| Compound | Symmetry | Case | Functional | Remark | Result |
|---|---|---|---|---|---|
| indium zinc oxide (amorphous, 1 In per 2 Zn) | - | O atom (bonded to 1 In and 3 Zn; 3.04 Å from the defect) at an O vacancy (charge +2; the missing O was bonded to 1 In and 3 Zn; nearest metals Zn at 2.5 Å, In at 2.8 Å, Zn at 2.9 Å, Zn at 3.0 Å and Zn at 3.1 Å) | HSE06 on r2SCAN geometries | such values missed their lab check; a learned potential made the glass | quadrupole coupling C_Q of ¹⁷O 2.03 MHz |
| amorphous SiO2 with 4.1 OH per nm² | - | reaction O-H* + O-SiF3* → (O)2SiF2* + HF (later ligand exchange; following O-H* + SiF4 → O-SiF3* + HF; the grafted Si is bonded to one O of the surface), 1.45 nm² cell | r2SCAN+rVV10 | one patch of a glass that a learned potential made | lower bound on the transition state's imaginary frequency 174 cm-1 |
| Nb | No. 229 | substitutional Ga (Nb site) at the 1/2⟨111⟩ dislocation of screw character, Burgers vector b = 1/2⟨111⟩, ξ = ⟨111⟩, linear defect density of 1 per 8.5 Å | PBEsol | - | distance from Ga to its nearest atom (at the core) 2.73 Å; Löwdin charge of Ga (at the core) -0.80 e; distance of its best site from the core's centre 3.2 Å; excess Voronoi volume of its best site in the clean core 0.8 % |
| adsorbate-free Rh(111) | - | Cl atom (in Cl2MoO; bonded to Mo) of reacted MoOCl4 (split into Cl2MoO (on Rh) and 2 × Cl (on Rh)), coverage 1.01 × 10¹⁴ cm⁻² | PBEsol ΔSCF on r2SCAN+rVV10 geometries | not checked against measurements; other products may be lower | core-level Cl 2p3/2 binding-energy shift (relative to Cl bonded to Mo in gaseous MoOCl4, after adding the adsorbate-free surface's work function) -2.26 eV |
| α-TeO2 | No. 92 | point defect Au_i | r2SCAN with HSE06 band edges | a lower state may be missing; spin-orbit coupling matters here, and is left out; less sure for a partly filled d or f shell; the carriers may be the host's own; a charge may not be stable; the host's gap may be too narrow | transition level above valence band (+2/+1) 1.15 eV; transition level below conduction band (+2/+1) 3.02 eV |
| interstitial H in amorphous In-Al-Zn oxide (In:Al:Zn = 3:1:2) | - | - | HISS | a learned potential made the glass; not checked against measurements; in r2SCAN it would probably ionise first at some sites; a larger cell would probably lower r2SCAN's barrier at most sites | standard deviation over sites of the lowest single-hop barrier (charge -1, from H on metal to a hydroxyl) 0.50 eV |
| five-coordinate site of α-AlF3(01-12) | - | ligand transfer F* + Zn(C2H5)2 → C2H5* + ZnF(C2H5), which hands C2H5 to a top Al atom (originally bonded to 5 F), 1.92 nm² surface cell | HSE06-D3(BJ)//r2SCAN+rVV10 | r2SCAN+rVV10 missed its lab check on barriers; a lower path may exist | activation barrier (from the adsorbed state) 0.67 eV; transition-state energy (relative to the separated reactants) -0.55 eV; reverse barrier (from the adsorbed products) 0.05 eV |
| AlTiN2 | No. 141 | Rh hopping between interstitial positions, atomically ordered alloy | RPBE on r2SCAN geometries | not checked against measurements | migration barrier (along [100]) 1.70 eV; migration barrier (in all three dimensions) 1.93 eV; solution energy at the highest saddle (against bulk Rh) 9.35 eV |
| O vacancy with two H inside, in amorphous InGaZnO (cation ratio In:Ga:Zn = 3:1:2) | - | mean value over the sites | HSE06 (relaxed in HSE06) | a learned potential made the glass; not checked against measurements | lowest single-hop barrier (charge 0, H moves among the metals) 0.63 eV |
| intermediate in the gas-phase ligand-exchange reaction RhH2F4 + AlH3 → RhH3F3 + AlH2F | - | quartet state, no reacting bonds besides the old Rh-F and the new Al-F | ωB97M-V//ωB97X-D3(BJ) | not checked against measurements; a species has a lower, rearranged form; a species is a high-lying quartet, not what would really form | enthalpy at 298 K relative to the separated reactants -185.5 kJ/mol |
| the aqueous cleavage of the Ge-H bond of GeH2(SiH3)-H (a cluster model of SiGe) by F⁻ with NH4⁺ | - | 3 further explicit waters, etchant at 1 mol/L, its parts already together, direct path with no adduct | ωB97M-V/SMD//B3LYP-D4 | this method missed its lab check | Gibbs energy of the reactant complex relative to the separated reactants (25 °C) 33.0 kJ/mol; Gibbs energy of the transition state relative to the separated reactants (Ge-F forms, Ge-H breaks and H transfer, 25 °C) 144.3 kJ/mol; Gibbs energy of the product complex relative to the separated reactants (25 °C) 44.1 kJ/mol |
| Ge(100)-(2×1), with one H on each dimer atom, after adsorbing 3.1 O per nm² | - | reaction O(g) → O(surface), 1.28 nm² cell | r2SCAN+rVV10 | this method missed its lab check on metals; a rebuilt layer, which a real surface needn't reach | mean reaction energy (from zero up to this coverage) -5.50 eV |
| O vacancy plus added NH near the interface between amorphous Al2O3 and the amorphous SiO2 beneath it | - | 1.2 Å deep in a-Al2O3, measured from interface 1 | HISS | one site in one model; the glass itself may hold the carrier; the passivant doesn't stay bonded at the defect; the same calculation in HSE06 missed its lab check | transition level above valence band of amorphous Al2O3 (+3/+2) 0.84 eV |
| Si(111), with one OH on each top Si atom | - | ordered monolayer of the aminosilane C12H29NSi (O-H* + R-SiMe2(NMe2) → O-SiMe2R* + HNMe2, R = octyl), surface density 2.23 molecules per nm², 2 in each cell | optB88-vdW on rev-vdW-DF2 geometries | this kind of calculation missed its lab check; such changes were mostly too negative | change in work function on coating (the step in the vacuum level, with no band bending) -0.08 eV |
| thermal CoSi2 ALD on Si-terminated CoSi2(111) with the amidinate precursor Co(Me-amd)2 followed in turn by the co-reactants SiCl4 and H2 | - | doses: 10 Pa for 2 s then 100 Pa for 10 s then 100 Pa for 10 s, with 5 s purges, Me-amd: N,N'-dimethylacetamidinate | a mean-field microkinetic model on rev-vdW-DF2 (worse than guessing on published processes) | this model missed its lab check; growth from the precursor alone may be false; the precursor already loosens a ligand as it lands; the model has no sink for the precursor's carbon, so any that stays limits growth; no growth of CoSi2, with solid C favoured; that may be false, as this functional puts deposition too far uphill; not yet steady | net Co growth per cycle (200 °C) 0.011 atoms/nm² |
| corundum (Al2O3) | - | nearest-neighbor V_Al–Ga_Al pair, charge -2, spin 1/2, about C1 symmetry, nucleus: Al with 6 O at 1.90 to 1.94 Å, part of the defect, 3.79 Å from the atom with the most spin | HSE06 | the isotropic part lacks core polarization | isotropic ²⁷Al hyperfine coupling a -0.31 MHz; axial ²⁷Al hyperfine coupling b (A∥ = a + 2b) 0.34 MHz |
| amorphous 5:1:6 indium-gallium-zinc oxide | - | O atom (bonded to 2 Ga and 1 Zn; 2.73 Å from the defect) at interstitial H (charge -1; as a hydroxyl; nearest metals Ga at 2.4 Å, In at 2.5 Å, Ga at 2.5 Å, Zn at 2.6 Å and Zn at 2.6 Å) | r²SCAN | not checked against measurements; a learned potential made the glass; it may ionize in a larger cell; metals trap two of the electrons, and in HSE06 such forms are almost never as stable as charge +1; includes a lasting rearrangement of the glass; without the cell's charged background, about 0.2 eV higher per unit of positive charge; with the core hole its sign may differ | initial-state O 1s binding-energy shift (relative to its element's mean in the defect-free film) 0.12 eV; initial-state O 1s binding-energy shift (relative to the same atom without the defect) -0.28 eV |
| Ni | No. 225 | B-steps, running along a close-packed direction with triangular microfacets, on the (111) surface, single-layer height, without reconstruction | LDA on rescaled PBEsol geometries | not checked against measurements; fitted to a few narrow terraces | step-step repulsion coefficient A (in an energy per length of A/w² for terraces of width w) 127 meV Å |
| single O atom inserted into amorphous W39Si23N38 | - | single periodic cell, highest barrier point of the easiest cell-spanning diffusion path, surrounded by Si at 1.78 Å, Si at 1.89 Å, W at 2.44 Å, static energies without ZPE | r²SCAN | not checked against measurements; for H in metallic glasses such barriers are mostly above the measured ones; a learned potential made the glass | activation energy of permeation (per atom, from triplet O2 gas) -0.83 eV; activation energy of diffusion 3.57 eV |
| gallium zinc oxide (amorphous, 1 Ga per 2 Zn) | - | Zn atom (neighbours O at 1.93, 2.18 and 2.36 Å; H at 1.53 Å; nearest metal Zn at 2.83 Å; 1.53 Å from the defect) at an O vacancy holding two H (charge 0; as two H on metals; the missing O was bonded to 1 Ga and 3 Zn; nearest metals Ga at 1.8 Å, Zn at 2.1 Å, Zn at 2.2 Å, Zn at 3.1 Å and Zn at 3.2 Å) | r²SCAN | not checked against measurements; a learned potential made the glass; includes a lasting rearrangement of the glass; with the core hole its sign may differ | initial-state Zn 1s binding-energy shift (relative to its element's mean in the defect-free film) 1.10 eV; initial-state Zn 1s binding-energy shift (relative to the same atom without the defect) 0.82 eV |
| amorphous 2:1:3 indium-gallium-zinc oxide | - | Ga atom (with a share of the trapped electrons; neighbours O at 1.86, 1.88 and 1.94 Å; nearest metal Zn at 2.53 Å; 1.56 Å from the defect) at an O vacancy (charge 0; the missing O was bonded to 1 Ga and 3 Zn; nearest metals Ga at 1.6 Å, Zn at 1.7 Å, Zn at 1.9 Å, Zn at 2.4 Å and Zn at 3.4 Å) | HSE06 on r2SCAN geometries | such values missed their lab check; a learned potential made the glass | quadrupole coupling C_Q of ⁷¹Ga 15.6 MHz; field-gradient asymmetry η 0.08 |
| B3 AlP | - | point defect Zn_i, +2 charge state, excluding phonon scattering by free carriers | HSE06 (partly with r2SCAN force constants) + T-matrix and Boltzmann transport | the same calculation in r2SCAN missed its lab check on dopants that give free carriers; the defect's scattering is probably a little low | threshold defect concentration (lowering the lattice thermal conductivity at 300 K by 10%) 4.4e+18 cm⁻³; threshold defect concentration (lowering the lattice thermal conductivity at 300 K by 50%) 6.1e+19 cm⁻³ |
| amorphous In-Ga oxide (In:Ga = 2:1) | - | O atom (bonded to 3 In and 1 Ga; 2.74 Å from the defect) at an O vacancy (charge 0; the missing O was bonded to 3 In and 1 Ga; nearest metals In at 2.0 Å, In at 2.1 Å, In at 2.1 Å, Ga at 2.3 Å and Ga at 4.0 Å) | HSE06 on r2SCAN geometries | such values missed their lab check; a learned potential made the glass; it may ionize in a larger cell | quadrupole coupling C_Q of ¹⁷O 2.88 MHz |
| m-HfO2 | - | nearest-neighbor Nb_Hf–In_Hf pair, charge -1, spin 1/2, about C1 symmetry, nucleus: In with 7 O at 2.12 to 2.39 Å, part of the defect, 3.84 Å from the atom with the most spin | HSE06 | - | quadrupole coupling eQVzz/h of ¹¹⁵In -71.0 MHz; field-gradient asymmetry η 0.77; net spin on the atom (in its Voronoi cell) 0.004 electrons; net s spin on the atom (in its PAW sphere) 0.003 electrons; net p spin on the atom (in its PAW sphere) 0.001 electrons |